We ran DFT-r2SCAN on the point defect Zn_Al^{×} (site 3 of 3) in Ca2PdZn3Al4 (P-4m2, no. 115) (supercell size: 30 atoms) (remark: doubtful) and found that its density of states N(E) averaged over approximately EF ± 0.4 eV is 0.438 states/eV per atom.
We ran DFT-PBEsol on LaCuIrGe2 (I-4m2, no. 119) (remark: without LO-TO splitting) and found that its highest Γ-point phonon frequency is 230 cm-1.
We ran DFT-r2SCAN on the point defect Vac_Nb^{×} in half-Heusler NbIrGe (pure-element reservoirs, 24-atom supercell) and found that its E_f is 4.7 eV.
We ran DFT-PBEsol on Ga substituting for Fe in TiMnFe2Ir2Al2 (P-4m2) (1 in 8) and found that its lattice parameter a is 4.163 Å, its c-axis lattice parameter is 5.918 Å, its doped-site bond distance d_avg, averaged over the 14 nearest neighbours is 2.753 Å and its volumetric strain based on volume per atom is 1.476 %.
When thortveitite-type indium disilicate is calculated with DD-RSH-CAM, the theoretical largest gap near EF is 6.403 eV and the theoretical E_LUMO − E_HOMO is 6.403 eV.
When ScSbS3 (P21/m, no. 11) is calculated with HSE06+D3(BJ), the theoretical lowest direct band-gap energy E_dir is 1.688 eV.
We ran MACE-MPA-0 (machine-learned potential) on MnCo2Ni12 (C2/m, no. 12) and found that its isotropic aggregate VS is 3.284 km/s and its elastic Debye temperature θD is 490.1 K.
When the point defect Hg_In in Ca2PdIn (P4/mmm, no. 123) (1/8 substitution) is calculated with DFT-r2SCAN, the density of states N(E) averaged over approximately EF ± 0.4 eV is 0.481 states/eV per atom.
We ran DFT-r2SCAN on a (100) slab of CuZn3Ga (Cmcm, no. 63) (8.6 Å thick film) and found that its surface energy per unit area is 0.9 J/m^2.
When a neutral Cu vacancy (site 4 of 4) in Cu9ZnGa2 (P4/mmm) (48-atom cell, from the pure elements) is calculated with DFT-PBEsol, the E_f is 0.9 eV.
We ran MACE-MPA-0 (machine-learned potential) on Cs2Bi2O5 (P1, no. 1) (remark: doubtful: it relaxed to a cell whose proportions differ from the given one's by over 8%) and found that its enthalpy of formation is -1.4 eV/atom.
We ran HISS+SOC on a (010) slab of Ag2CdSiSeTe3 (Cm, no. 8) (13.1 Å thick film) (remark: doubtful: it includes the strain energy of another functional's geometry) and found that its surface energy per unit area is 0.4 J/m^2.
We ran DFT-r2SCAN on Mg2ZrTiO6 (R3, no. 146) (remark: doubtful) and found that its harmonic mean of the directional hole effective masses is 2.159 m₀.
When the (100) surface of D022 TaNi3 (I4/mmm) (7.2 Å film) is calculated with DFT (LDA) (remark: doubtful: it includes the strain energy of another functional's geometry), the surface energy per unit area is 3.2 J/m^2.
We ran DFT-PBEsol on a (110) slab of NaLi2Sb (Fm-3m, no. 225) (7.2 Å thick film) and found that its ionisation energy is 3.9 eV.
We ran DFT (LDA) on a (100) slab of NbRhPtCu (I-4m2, no. 119) (5.9 Å thick film) and found that its density of states N(E) averaged over approximately EF ± 0.2 eV is 1.138 states/eV per atom.
We ran TM on Cd4HgS4Se (Imm2) (remark: doubtful: it includes the strain energy of another functional's geometry) and found that its enthalpy of formation is -0.5 eV/atom.
When a (100) slab of CsRbH2Cl4 (I422, no. 97) (10.7 Å thick film) is calculated with SG4 (remark: doubtful: it includes the strain energy of another functional's geometry), the surface energy per unit area is 0.1 J/m^2.
When NiAg2Al4 (I4mm) is calculated with DFT-PBEsol (remark: doubtful: the cell is unstable against strain in DFT), the single-crystal elastic constant C11 is 157.4 GPa, the single-crystal elastic constant C12 is 88.10 GPa, the single-crystal elastic constant C13 is 91.53 GPa, the single-crystal elastic constant C33 is 137.8 GPa and the single-crystal elastic constant C44 is -81.69 GPa.
We ran PET-OMat-S (machine-learned potential) on the point defect Cd_Pt in Cu3Au-type Pt3Sn (1/24 substitution) and found that its energy of substitution is 0.6 eV.
When ordered MoSe0.5Te1.5 (Cm, no. 8) is calculated with rVV10, the min. optical phonon freq. at Γ (imag. as negative) is 22.27 cm-1.
When Cu3InTiSe4 (P-43m, no. 215) is calculated with SCAN, the enthalpy of formation is -0.5 eV/atom.
We ran DFT-HSE06 on a (101) slab of Ti5GeSb2 (I4/mcm, no. 140) (11.5 Å thick film) (remark: doubtful: it includes the strain energy of another functional's geometry) and found that its surface energy per unit area is 1.6 J/m^2.
When hafnium ditelluride (HfTe2) (R-3m, no. 166) is calculated with rev-vdW-DF2, the average volume per atom is 31 Å³/atom.
We ran HSE03 on the (010) surface of Fe2Co2Al7 (C2/m) (7.4 Å film) and found that its density of states N(E) averaged over approximately EF ± 0.2 eV is 0.215 states/eV per atom, its spin polarization near the Fermi level is 46.97 % and its largest on-site spin moment is 2.485 μB.
We ran DFT-HSE06 on a (10-10) slab of FePt2 (P-62m, no. 189) (6.4 Å thick film) and found that its density of states N(E) averaged over approximately EF ± 0.2 eV is 0.391 states/eV per atom, its spin polarization near the Fermi level is -37.88 % and its largest on-site spin moment is 3.739 μB.
When the point defect Vac_In^{×} (site 1 of 3) in a sheet of ordered In0.875Ga0.125Se (pure-element reservoirs, 32-atom supercell) is calculated with PET-OMat-S (machine-learned potential), the E_f is 2.5 eV.
When a (001) slab of Pd4Te (P-421c, no. 114) (14.4 Å thick film) is calculated with PET-OMat-S (machine-learned potential), the surface energy per unit area is 0.9 J/m^2.
When the point defect B_O in layered lithium niobite (1/16 substitution) is calculated with DFT-r2SCAN, the lattice parameter a is 2.940 Å, the c-axis lattice parameter is 10.41 Å, the doped-site bond distance d_avg, averaged over the 6 nearest neighbours is 2.184 Å and the volumetric strain based on volume per atom is 2.584 %.
We ran TM on a (11-20) slab of Cs2K2HgSb2 (R-3m, no. 166) (15.2 Å thick film) and found that its electron affinity (EA) is 2.3 eV.
We ran DFT-HSE06 on the (100) surface of CsCu2Cl2I (P21/m) (14.1 Å film) and found that its theoretical bandgap energy is 3.5 eV.
We ran DFT-HSE06 on the point defect N_i^{×} in Hf3B2Bi (P63/mmc, no. 194) (supercell size: 36 atoms) and found that its density of states N(E) averaged over approximately EF ± 0.4 eV is 0.296 states/eV per atom.